Simulation summary

Compound	Symmetry	Case	Method	Remark	Result
orthorhombic Nb2CSi	Pmmn	at the lattice parameters of Zr2CSi	r²SCAN	-	mean density of states in a window of roughly ±0.2 eV centred on E_F 0.501 states/eV per atom
alpha-titanium	P6_3/mmc	(0001) biaxial strain, ε = +0.5%	r²SCAN	-	mean density of states in a window of roughly ±0.2 eV centred on E_F 0.906 states/eV per atom; mean magnitude of the group velocity on the Fermi surface 3.168 10⁵ m/s; energy relative to the unstrained structure 0.578 meV/atom; ⟨σ_∥⟩ (tension positive) 1.089 GPa
tetragonal distrontium rhodate	I4/mmm	-	r2SCAN+rVV10	-	mean density of states in a window of roughly ±0.2 eV centred on E_F 0.297 states/eV per atom; spin polarisation of the electronic states near the Fermi level -86.23 %; maximum local spin moment 0.703 μB
orthorhombic Ti3Ni2Al4	C222	at the lattice parameters of W3Ni2Al4	rev-vdW-DF2	-	mean density of states in a window of roughly ±0.2 eV centred on E_F 0.982 states/eV per atom
rhombohedral HfTiC	R3m	(0001) biaxial strain, ε = +1%	DFT-LDA	-	mean density of states in a window of roughly ±0.2 eV centred on E_F 0.607 states/eV per atom; mean magnitude of the group velocity on the Fermi surface 3.168 10⁵ m/s
IrCu	P-6m2	+2.25% biaxial strain in the (0001) plane	GGA-PBE	-	mean density of states in a window of roughly ±0.2 eV centred on E_F 1.375 states/eV per atom; mean magnitude of the group velocity on the Fermi surface 2.667 10⁵ m/s; energy relative to the unstrained structure 18.61 meV/atom
rock-salt AlAs	Fm-3m	+1.5% biaxial strain in the (001) plane	GGA-PBE	-	mean density of states in a window of roughly ±0.2 eV centred on E_F 0.408 states/eV per atom; mean magnitude of the group velocity on the Fermi surface 7.336 10⁵ m/s; energy relative to the unstrained structure 4.915 meV/atom; ⟨σ_∥⟩ (tension positive) 2.534 GPa
tetragonal barium ferroniobate	P4/mmm	-	r2SCAN+rVV10	not the ground state	mean density of states in a window of roughly ±0.2 eV centred on E_F 0.137 states/eV per atom; spin polarisation of the electronic states near the Fermi level -49.10 %; maximum local spin moment 3.995 μB
tetragonal CaSn2ZnSe4	P4mm	under an applied pressure of 2 GPa	DFT-LDA	-	mean density of states in a window of roughly ±0.2 eV centred on E_F 0.220 states/eV per atom
orthorhombic Pd3Li3Al2	Pmm2	-	GGA-PBE	-	mean density of states in a window of roughly ±0.2 eV centred on E_F 0.403 states/eV per atom
NiAl5	C2/m	+1.5% biaxial strain in the (001) plane	GGA-PBEsol	-	mean density of states in a window of roughly ±0.2 eV centred on E_F 0.387 states/eV per atom; ⟨σ_∥⟩ (tension positive) 2.579 GPa
cubic manganese nickel nitride	Pm-3m	uniaxial [001] strain of +1.5%, laterally clamped	DFT-LDA	-	mean density of states in a window of roughly ±0.2 eV centred on E_F 1.492 states/eV per atom; spin polarisation of the electronic states near the Fermi level 13.58 %; maximum local spin moment 1.896 μB